Simulation summary

formula	theory	remark	d<sub>TS</sub>(Mo-O), breaking bond [Å]	net Bader charge of the adsorbate at the transition state [e]	zero-point energy correction to the forward activation energy [eV]
the reaction MoO((CH3)3CN)* → Mo((CH3)3CN)* + O* on Mo(110)	rev-vdW-DF2	the saddle has no imaginary mode on a rigid slab; the barrier may be too low, as DFT didn't follow the whole path; an earlier saddle may be higher	3.02	-1.66	-0.02